Computed values

Crystal & Case & Method & Remark & Ionization potential (IP) [eV] \\
\hline
SnS2 & sheet, +0.75% biaxial strain in its plane & DFT-PBE & - & 6.9 \\
GeAsSe & sheet, +2% uniaxial strain in its plane, at right angles to a shortest lattice vector, other dimensions held & DFT-PBEsol & - & 5.7 \\
indium gallium telluride InGaTe$_{3}$ & 2D sheet & DFT (LDA) & doubtful & 5.4 \\
InOCl & sheet & hybrid DFT (HSE06) & - & 8.7 \\
Bi1 Sb5 Te9 & 2D sheet & MS2 & - & 5.2 \\
ordered In$_{0.5}$Ga$_{0.5}$Se & 2D sheet, +1.2% biaxial strain in its plane & HSE06@PBE & doubtful & 6.4 \\
SnGeSSe & sheet, +2% uniaxial strain along a shortest lattice vector & WC & - & 4.8 \\
ordered GeS$_{0.5}$Se$_{0.5}$ & 2D sheet & DFT-PBEsol & - & 4.4 \\
BiSbSeTe2 & sheet, +1.5% uniaxial strain in its plane, at right angles to a shortest lattice vector & PBE0@PBE & - & 5.8 \\
As2 Ge1 S1 Te3 & 2D sheet & DFT (r2SCAN) & doubtful & 4.9 \\
CdTeMoO6 & sheet, +1% biaxial strain in its plane & HSE06@PBE & - & 8.7 \\
magnesium tin oxide MgSn$_{3}$O$_{4}$ & 2D sheet & DFT (r2SCAN) & doubtful & 5.7 \\